DFT results

Be₄S₃O (Cm) by LDA (remark: doubtful: it includes the strain energy of another functional's geometry) → alloy formation enthalpy from the P63mc parent compounds BeO and BeS 199.9 meV atom⁻¹